Simulation summary

Q: What does r2SCAN give for substitutional Al on the Ge site in Ge<sub>2</sub>SiC (P-4m2, No. 115) (1 in 16)?
A: The substitution energy is -0.53 eV.

Task: estimate the r2SCAN+D3(BJ) result for substitutional Te on the Se site (next to 2 Nb and 1 W) in NbWS<sub>3</sub>Se (P1, No. 1) (1 in 4).
Answer: substitution energy 0.92 eV

Task: estimate the PET-OMat-S (machine-learned potential) result for substitutional Sb on the Si site (site 3 of 6) in ordered Si<sub>0.5</sub>Ge<sub>0.5</sub> (P3m1, No. 156) (1 in 18).
Answer: substitution energy 0.79 eV

Q: What does PET-OMAD-S (machine-learned potential) give for substitutional P on the C site (site 1 of 3) in Ge<sub>2</sub>Si<sub>3</sub>C<sub>3</sub>Sn<sub>2</sub> (P3m1, No. 156) (1 in 9)?
A: The substitution energy is -0.40 eV.

Task: estimate the PBE+D3(BJ) result for substitutional Sn on the In site (site 3 of 3) in In<sub>5</sub>Ga<sub>2</sub>P<sub>7</sub> (Cm, No. 8) (1 in 10) (remark: doubtful: it includes the strain energy of another functional's geometry).
Answer: substitution energy 1.06 eV

Task: estimate the r2SCAN result for substitutional Nb on the Hf site (site 2 of 2) in ordered Hf<sub>0.8</sub>Ti<sub>0.2</sub>N (I4/mmm, No. 139) (1 in 20) (remark: doubtful).
Answer: substitution energy 1.36 eV

Q: What does PBE give for substitutional Cl on the S site (site 2 of 6) in Mg<sub>2</sub>Pb<sub>3</sub>SnS<sub>6</sub> (P3m1, No. 156) (1 in 18)?
A: The substitution energy is -0.26 eV.

Q: What does vdW-DF-C09 give for substitutional Cd on the Zn site in Mg<sub>2</sub>ZnO<sub>3</sub> (P-3m1, No. 164) (1 in 6) (remark: doubtful: it includes the strain energy of another functional's geometry)?
A: The substitution energy is 1.13 eV.

Q: What does PBE give for substitutional Pt on the Au site in AuIn<sub>2</sub> (Fm-3m, No. 225) (1 in 8) (remark: doubtful)?
A: The substitution energy is -0.58 eV.

Task: estimate the MACE-MPA-0 (machine-learned potential) result for In substituting for Zn (site 1 of 5) in MgZn5O6 (Cm) (1 in 15).
Answer: substitution energy 0.69 eV

Q: What does r2SCAN give for substitutional P on the Si site (next to 2 C) in Si<sub>3</sub>C (P-4m2, No. 115) (1 in 24) (remark: doubtful: it includes the strain energy of another functional's geometry)?
A: The substitution energy is 0.66 eV.

Q: What does MACE-MPA-0 (machine-learned potential) give for substitutional Zn on the Ge site in TiGeSi (F222, No. 22) (1 in 12)?
A: The substitution energy is 0.52 eV.

Q: What does PET-OMat-S (machine-learned potential) give for substitutional P on the S site in HgCdSTe (P-4m2, No. 115) (1 in 8)?
A: The substitution energy is 1.13 eV.

Q: What does PBE+D3(BJ) give for substitutional As on the Te site (site 3 of 6) in Bi<sub>3</sub>SbTe<sub>6</sub> (Cm, No. 8) (1 in 18)?
A: The substitution energy is 0.88 eV.

Task: estimate the MACE-MPA-0 (machine-learned potential) result for Ge substituting for Al (site 1 of 2) in ScInAl2O6 (R3) (1 in 8).
Answer: substitution energy 4.15 eV

Task: estimate the PBEsol result for substitutional F on the O site (site 2 of 4) in HfZr<sub>2</sub>TiO<sub>8</sub> (P2, No. 3) (1 in 32).
Answer: substitution energy 0.44 eV

Task: estimate the PET-OMat-S (machine-learned potential) result for substitutional Cr on the Mo site in ordered W<sub>0.5</sub>Mo<sub>0.5</sub>S<sub>2</sub> (P-6m2, No. 187) (1 in 4) (remark: doubtful: it includes the strain energy of another functional's geometry).
Answer: substitution energy 0.75 eV

Q: What does PET-OMat-S (machine-learned potential) give for substitutional Ge on the P site (next to 4 Nb and 2 Ta) in ordered Ta<sub>0.5</sub>Nb<sub>0.5</sub>P (Imm2, No. 44) (under +0.5% of biaxial strain in the (010) plane ({100} on the underlying tetragonal axes), 1 in 18)?
A: The substitution energy is 1.83 eV.

Q: What does LDA give for substitutional Hf on the Ta site in YTaC<sub>2</sub> (R-3m, No. 166) (1 in 7)?
A: The substitution energy is 0.02 eV.

Task: estimate the PBE+D3(BJ) result for substitutional Si on the Al site (site 4 of 4) in Al<sub>4</sub>TeSe<sub>2</sub>S (P3m1, No. 156) (under +0.75% of biaxial strain in the (0001) plane (on the ordered crystal's own axes), 1 in 16).
Answer: substitution energy 1.76 eV

Task: estimate the SevenNet-l3i5 (machine-learned potential) result for substitutional Zn on the Ni site in AgNiAl (I4mm, No. 107) (1 in 9).
Answer: substitution energy 0.56 eV

Task: estimate the SevenNet-0 (machine-learned potential) result for substitutional Bi on the Ge site in GeSb<sub>2</sub>STe<sub>3</sub> (R3m, No. 160) (1 in 4) (remark: doubtful: it includes the strain energy of another functional's geometry).
Answer: substitution energy -0.19 eV

Q: What does MACE-MPA-0 (machine-learned potential) give for substitutional Ge on the Si site (site 1 of 3) in ordered Sn<sub>0.5</sub>Si<sub>0.5</sub>C (P3m1, No. 156) (1 in 9)?
A: The substitution energy is 0.96 eV.

Task: estimate the PBEsol result for Co substituting for Si (next to 4 Sn) in Si3GeSn2 (Imm2) (1 in 15).
Answer: substitution energy 1.41 eV